r2SCAN run on GaRu8V4Si3 (Pmmm, No. 47) finished: average distance from Si to its 8 nearest neighbors = 2.554 Å